We ran r2SCAN + one-dimensional multiphonon theory with HSE06 coupling on a missing As atom (V$_\text{As}$) in zinc-blende AlAs (F-43m, No. 216) (net spin 0 μB at charge +1 and 1 μB at charge 0) (remark: one charge is never the lowest (negative U); the carrier changes its orbital on the way; from an extrapolated curve; other routes probably dominate; such values missed their lab check badly, and real capture can be far faster) and found that its direct multiphonon electron capture cross-section at room temperature, charge state +1 is 1.2e-17 cm².
We ran r2SCAN + one-dimensional multiphonon theory with HSE06 coupling on Te on Si's site next to interstitial C in diamond cubic Si (Fd-3m) (net spin 1 μB at charge +1 and 0 μB at charge 0) (remark: other routes probably dominate; such values missed their lab check badly, and real capture can be far faster) and found that its direct multiphonon electron capture cross-section at room temperature, charge state +1 is 1.4e-18 cm².